Calculated properties

Task: estimate the result of a mean-field microkinetic model on rev-vdW-DF2 (worse than guessing on published processes) for the thermal Ir ALD process (precursor: (1,5-cyclooctadiene)(ethylcyclopentadienyl)iridium(I), reactant: H2, substrate: Ir(211)) (doses: 10 Pa for 2 s then 100 Pa for 10 s, with 5 s purges, cod: 1,5-cyclooctadiene) (remark: this model missed its lab check; every site acts as a step edge in the model; the precursor already loosens a ligand as it lands; the model has no sink for the precursor's carbon, so any that stays limits growth; no sign that the precursor is stable; rests on which adsorbates are assumed to crowd each other; the precursor may go on decomposing, so the real window may end far lower; the film may be impure).
Answer: highest temperature of the ALD window (scanned from 50 to 400 °C) 400 °C

Q: What does ωB97M-V/SMD//B3LYP-D4 give for the aqueous oxidation of the Si-C bond of Si(OSiH3)2(OH)-CH3 (a cluster model of a low-k organosilicate) by H2O2 with F⁻ (3 further explicit waters, etchant at 1 mol/L, its parts already together, multistep oxidation) (remark: this method missed its lab check; in ωB97M-V/SMD it lies below a neighboring minimum, so is no barrier from that side)?
A: The Gibbs energy of the first transition state relative to the separated reactants (Si-O forms and H transfer, 25 °C) is 70.2 kJ/mol.

Q: What does r2SCAN+rVV10 give for the band of the Si-O stretch of OH bonded to Si (one mode per cell) at the reacting site after the step O-H* + Hf(OEt)4 → O-Hf(OEt)3* + EtOH on α-cristobalite SiO2(101) with a single-silanol density of 4.9 nm⁻² (A_cell = 1.6 nm²) (remark: such values missed their lab check in r2SCAN+rVV10; the product may have lower forms)?
A: The harmonic wavenumber is 970 cm-1 and the harmonic wavenumber with D in place of H is 967 cm-1.

Task: estimate the r2SCAN+rVV10 result for the reaction Zr-O + HBr → Zr-Br + H-O of one molecule with one Zr-O bond in Zr2Al2O7 in the amorphous state (at one 2.17 Å bond picked for a low transition state and for a low product, with the attacked Zr bonded to 7 O, and the leaving O to 1 Al and 2 Zr at angles of 99° and 138° to the bond, in the product) (remark: a learned potential made the glass; other bonds change too; the molecule falls apart with no barrier; the attacked bond doesn't fully break).
Answer: Bader charge of the attacked Zr 2.63 e, Bader charge of the leaving O -1.41 e, Bader charge of the molecule's Br -0.68 e and Bader charge of the transferred H 0.61 e

Q: What does HSE06 ΔSCF on r2SCAN+rVV10 geometries give for a surface In atom (bonded to 5 O; 3.8 Å below the adsorbate-free surface's top heavy atom) beside the adsorbed product of the step O-H* + O-AlMeCl* → (O)2AlCl* + CH4 (earlier: AlMe2Cl monomer binds at O-H and loses Me as CH4) on amorphous InGaZnO4 bearing 6.9 OH groups per square nanometer (coverage = 0.86/nm2) (remark: its lab check passed, but had no case like this; one small patch, and a learned potential made the glass; the surface is metastable, as it has a lower form; the product may have lower forms)?
A: The core-level In 3d5/2 binding-energy shift (relative to the substrate's own line) is 0.22 eV.

Q: What does r2SCAN with HSE06 band edges give for Y on Al's site in rhombohedral LaAlO3 (space group R-3c)?
A: The highest stable charge is 1 e and the lowest stable charge is 0.00 e.

Q: What does RPBE on r2SCAN geometries give for V on Ta's site in amorphous Ni50Ta50 (mean over sites) (remark: not checked against measurements; a learned potential made the glass; only 2 sites gave a value; sites were chosen for an easy hop of the host's atom)?
A: The binding energy to a neighbouring Ta vacancy (positive if they attract) is -0.35 eV and the barrier to hop into a neighbouring Ta vacancy is 0.28 eV.

Q: What does LAK on r2SCAN geometries give for a Zn atom (bonded to 4 O; 2.93 Å from the defect) at interstitial H (charge -1; as H on metal; nearest metals Ga at 1.5 Å, Ga at 2.6 Å, Zn at 2.9 Å, Zn at 3.0 Å and Ga at 3.1 Å) in amorphous Ga-Zn oxide (Ga:Zn = 1:2) (remark: such values missed their lab check; a learned potential made the glass; usually not the lowest form at this charge; includes a lasting rearrangement of the glass)?
A: The quadrupole coupling C_Q of ⁶⁷Zn is 26.3 MHz.

Q: What does DFT-HSE06 give for a B_{O} center in C-type La2O3?
A: The distance from the B atom to its nearest neighbour, O (charge +5) is 1.38 Å, the displacement of the B atom from the lattice site (charge +5) is 3.02 Å, the distance from the B atom to its nearest neighbour, O (charge +4) is 1.38 Å, the displacement of the B atom from the lattice site (charge +4) is 3.14 Å, the distance from the B atom to its nearest neighbour, O (charge +2) is 1.39 Å and the displacement of the B atom from the lattice site (charge +2) is 2.51 Å.

Task: estimate the G0W0@ωB97X-D3(BJ)//ωB97X-D3(BJ) result for gaseous InMe2(hfac) (name: (hexafluoroacetylacetonato)dimethylindium) (remark: not checked against measurements).
Answer: binding energy of occupied level 26 (counted from the highest, with levels of like energy grouped) 24.6 eV, binding energy of occupied level 27 (counted from the highest, with levels of like energy grouped) 25.0 eV, binding energy of occupied level 28 (counted from the highest, with levels of like energy grouped) 25.7 eV, binding energy of occupied level 29 (counted from the highest, with levels of like energy grouped) 32.8 eV, binding energy of occupied level 30 (counted from the highest, with levels of like energy grouped) 38.3 eV and binding energy of occupied level 31 (counted from the highest, with levels of like energy grouped) 41.0 eV

Task: estimate the PBE0-D3(BJ)/SMD//B3LYP-D4 result for the reaction in which H2O2 oxidizes the Si-Si bond of the silicon model cluster Si(SiH3)F2-SiH3 in water (6 extra explicit H2O, [etchant] = 1 M, multistep oxidation pathway) (remark: this method missed its lab check; in ωB97M-V/SMD it lies below a neighboring minimum, so is no barrier from that side).
Answer: Gibbs energy of the first transition state relative to the separated reactants (Si-O forms and H transfer, 25 °C) 28.1 kJ/mol

Task: estimate the PBEsol ΔSCF on r2SCAN+rVV10 geometries result for a C atom (in CH3In; bonded to 3 H and In) of reacted InMe3 (split into CH3In (on C and Si), CH3 (on Si) and CH3 (on C)) on unterminated 4H-SiC(11-20) surface (coverage = 0.93/nm2) (remark: not checked against measurements; other products may be lower).
Answer: core-level C 1s binding-energy shift (relative to C bonded to 3 H and In in gaseous InMe3) -0.54 eV